Computed values

Q: What does hybrid DFT (HSE06) give for a Liᵢ center in cubic diamond (carbon) (charge state q = 0, spin S = 1/2) (remark: from a small supercell, whose images affect the defect strongly)?
A: The nearest-neighbor Li–C distance (2 C atoms) is 1.61 Å, the k_stretch(Li–C) for the 2 nearest C atoms is 17.1 eV/Å², the distance from Li to each of its 3rd to 4th closest C neighbors is 1.68 Å, the radial force constant per pair for the 3rd to 4th shortest Li–C distances is 13.1 eV/Å², the interatomic distance r(Li–C) to the 5th closest C atom is 1.77 Å and the spring constant along the line from lithium to the 5th closest carbon atom is 8.7 eV/Å².